[PBEsol with the coupling to phonons] SrPd2Ge (strontium palladium germanide) (space group R-3m, rhombohedral): Sommerfeld coefficient γ = 7.06 mJ/(mol K²)
[PBEsol with the coupling to phonons] CoNi4Zn2Si8 (cobalt nickel zinc silicide) (space group C2/m, monoclinic): Sommerfeld coefficient γ = 15.48 mJ/(mol K²)
[PBEsol with the coupling to phonons] Ti-V-Tc compound TiVTc2 (space group Fm-3m, cubic): Sommerfeld coefficient γ = 9.72 mJ/(mol K²)
[PBEsol with the coupling to phonons] V5WSi2 (vanadium tungsten silicide) (space group P-4m2, tetragonal): Sommerfeld coefficient γ = 56.08 mJ/(mol K²)